wurtzite-derived orthorhombic zinc tin nitride in Pna21, No. 33 was studied in r²SCAN with the gap of HSE06, with independent particles, where its film's extinction coefficient k at 193 nm equals 1.02 and its film's refractive index n at 193 nm equals 2.39.
InSbS in Pnma was studied in r²SCAN+rVV10, where its density equals 5.40 g/cm³, its energy above competing phases equals -16 meV/atom and its cohesive energy equals 3.33 eV/atom.
α-pentatantalum trisilicide (wavelength: 633, thickness: 10) was studied in r2SCAN, where its least plasma energy over polarisations equals 3.96 eV, its ratio of the second-greatest to the greatest of the three principal plasma energies equals 0.96, its reflectance at 633 nm equals 53 %, its plasmonic quality −ε1/ε2 at 633 nm equals 0.00, its lightness L* equals 77 and its redness a* equals 0.00.
Within r2SCAN, TiMoC2 (titanium molybdenum carbide) in P63/mmc, No. 194 is found to have a formation energy of -0.62 eV per atom.
metaboric acid in P1, No. 1 was studied in r2SCAN, where its static dielectric constant equals 6.5. In the lab, HBO2 (HBO2-II, P21/c) shows a static permittivity of 4.21 (ceramic, 94.7% dense, cold sintered, microwave frequency).
Within r2SCAN, the (110) surface of Cs2NaErF6 in Fm-3m is found to have a surface energy of 0.40 J/m².
The (21-30) surface of Pd3Pb2Sb in P63/mmc was studied in r2SCAN, where its work function equals 4.38 eV.
Within r²SCAN+rVV10, Mg4Pt4GeSb3 in P-43m, No. 215 is found to have a volume of 20.0 Å³ per atom.
Within r2SCAN, the (10-1) surface of Li2VO3 in C2/m is found to have a surface energy of 0.72 J/m².
FeAlN2 (iron aluminum nitride) in P-4m2, No. 115 was studied in r2SCAN, where its free path beyond which half of the heat is carried at 300 K by the Boltzmann equation in r2SCAN equals 283.4 nm, its share of the heat-carrying phonons' scattering that is by four-phonon collisions at 300 K by the Boltzmann equation in r2SCAN equals 4.6 % and its ratio of the lattice thermal conductivity to the linear expansion at 300 K in r2SCAN equals 34.55 MW/m.
TiSCl in Pmmn, No. 59 was studied in rev-vdW-DF2, where its density equals 3.28 g/cm³, its energy above competing phases equals 16 meV/atom and its states at Fermi level equals 0.51 per eV per atom.
Within r²SCANh, GeNb2O6 in Cc, No. 9 is found to have a calculated band gap of 2.70 eV.